Compound & System & Method & Result \\
\hline
gaseous SiF3(NHtBu) & name: (tert-butylamino)trifluorosilane & ωB97M-V without VV10//ωB97X-D3(BJ) & permanent electric dipole moment 3.25 D \\
an isolated pair of neutral Si and Se atoms & lowest electronic state found, positive if the Se end is positive & scalar-relativistic r2SCAN & dipole moment at a separation of 1.8 Å -0.30 D; dipole moment at a separation of 2 Å -1.01 D \\
gaseous Sc(NCO)3 & - & PBE0-D3(BJ) & total dipole moment 0.01 D; HOMO level -8.65 eV; calculated HOMO–LUMO gap 5.70 eV; zero-point vibrational energy (ZPVE) 104.3 kJ mol⁻¹; standard-state entropy at 298 K 438 J/(mol K); wavenumber of the strongest IR-active mode in the harmonic approximation 2317 cm⁻¹ \\
single gas-phase pair of neutral Mg and Co atoms & lowest electronic state found, positive if the Co end is positive & scalar-relativistic r2SCAN & dipole moment at a separation of 0.45 Å 1.03 D; dipole moment at a separation of 0.5 Å 0.75 D; dipole moment at a separation of 0.6 Å 0.53 D; dipole moment at a separation of 0.7 Å 1.16 D; dipole moment at a separation of 0.8 Å 2.33 D; dipole moment at a separation of 0.9 Å 3.07 D \\
gaseous YPhCl2 & - & PBE0-D3(BJ) & total dipole moment 3.83 D; HOMO level -7.51 eV; calculated HOMO–LUMO gap 5.30 eV; zero-point vibrational energy (ZPVE) 239.1 kJ mol⁻¹; standard-state entropy at 298 K 434 J/(mol K); wavenumber of the strongest IR-active mode in the harmonic approximation 372 cm⁻¹ \\
gaseous ZrCl2(NMe2)2 & name: dichlorobis(dimethylamido)zirconium & ωB97M-V without VV10//ωB97X-D3(BJ) & permanent electric dipole moment 4.00 D \\
gaseous Mo(C6H6) & name: (benzene)molybdenum & ωB97M-V without VV10//ωB97X-D3(BJ) & permanent electric dipole moment 3.05 D \\
single gas-phase pair of neutral Tc and Pb atoms & lowest electronic state found, positive if the Pb end is positive & scalar-relativistic r2SCAN & dipole moment at a separation of 0.9 Å -0.74 D; dipole moment at a separation of 1 Å -1.13 D; dipole moment at a separation of 1.1 Å -1.40 D; dipole moment at a separation of 1.2 Å -1.11 D; dipole moment at a separation of 1.3 Å -0.78 D; dipole moment at a separation of 1.4 Å -0.72 D \\